At the PBE0-D3(BJ)//ωB97X-D3(BJ) level, the loss of CF3 from C2F5COF to give CF2CFO in the gas phase (parent molecule: pentafluoropropionyl fluoride) (remark: not checked against measurements) shows a bond dissociation energy at 0 K of 3.27 eV.
At the optB88-vdW//rev-vdW-DF2 level, the reaction Ru(C2H5)Cp(CO)2* + H* → Ru(C2H5)(CO)2* + CpH* on Ru(0001) (remark: this method puts whole depositions too far uphill) shows a reaction energy (each species adsorbed separately) of -0.62 eV.
At the HSE06 ΔSCF on r²SCAN+rVV10 geometries level, a C atom (in C11H21O2; bonded to H, O and 2 C) of reacted 2,2,6,6-tetramethyl-3,5-heptanedione (enol) (turned into C11H21O2 (with H from the slab, on Si)) on (2×1)-reconstructed Si(100) surface with each dimer atom capped by one H (coverage 0.42 per nm²) (remark: its lab check passed, but had no case like this; other products may be lower) shows a core-level C 1s binding energy (from the vacuum level of the adsorbate-free surface, calibrated to one measured line) of 290.86 eV.
At the HSE level, an N vacancy near the interface of Si3N4 on the polar faces of Al0.25Ga0.75N (4.0 Å into the amorphous Si3N4 from interface 2, the N face, (000-1), of Al0.25Ga0.75N against Si3N4, at a site bonded to 3 Si) (remark: one site in one model; this method missed its lab check) shows an effective correlation energy U (charge +1) of 2.47 eV.
At the LC-ωPBE-D3(BJ)/SMD//B3LYP-D4 level, Ge–O bond cleavage in Ge(OH)3-OSi(OH)3 (a cluster model of SiGe oxide) by HCl in aqueous solution (3 further explicit waters, etchant at 1 mol/L, its parts already together, associative path) (remark: this method missed its lab check) shows a Gibbs energy of the reactant complex relative to the separated reactants (25 °C) of 5.9 kJ/mol, a Gibbs energy of the first transition state relative to the separated reactants (Ge-Cl forms, 25 °C) of 18.7 kJ/mol, a Gibbs energy of the first intermediate relative to the separated reactants (adduct, 25 °C) of 15.6 kJ/mol, a Gibbs energy of the second transition state relative to the separated reactants (H transfer, 25 °C) of 21.4 kJ/mol, a Gibbs energy of the second intermediate relative to the separated reactants (adduct, 25 °C) of 22.4 kJ/mol and a Gibbs energy of the third transition state relative to the separated reactants (Ge-O breaks, 25 °C) of 30.4 kJ/mol.
At the r²SCAN+rVV10//rev-vdW-DF2 level, the reaction Rh(EtCp)(cod)* → Rh(cyclo[CH2CH2CHCHCH2CHCHCH])(EtCp)* + H* on Rh(111) (cod: 1,5-cyclooctadiene) (remark: this method puts whole depositions too far uphill; the slab's lower magnetic state isn't used) shows a reaction energy (each species adsorbed separately) of -2.12 eV.
At the LAK on r²SCAN geometries level, an H atom (neighbours Ga at 1.68 Å (which has 4 O), Ga at 1.68 Å (4 O); nearest O at 2.39 and 2.55 Å) at an O vacancy holding one H (charge 0; as H on metal; the missing O was bonded to 3 Ga; nearest metals Ga at 1.5 Å, Ga at 2.0 Å, Ga at 2.7 Å, Zn at 2.8 Å and Zn at 3.4 Å) in a-Ga-Zn-O (cation ratio Ga:Zn = 2:1) (remark: a learned potential made the glass; this form is never the stable one in HSE06) shows a net s spin on the atom (in its PAW sphere) of 0.002 electrons.
According to HSE06 on r²SCAN geometries, an O atom (bonded to 1 In and 2 Zn; to 1 In and 3 Zn without the defect; 3.92 Å from the defect) at an O vacancy (charge +2; the missing O was bonded to 2 In, 1 Ga and 1 Zn; nearest metals In at 1.9 Å, Zn at 2.0 Å, Ga at 2.4 Å, In at 2.6 Å and Zn at 3.2 Å) in amorphous In-Ga-Zn oxide (In:Ga:Zn = 1:1:4) (remark: such values missed their lab check; a learned potential made the glass) has a quadrupole coupling C_Q of ¹⁷O of 5.15 MHz.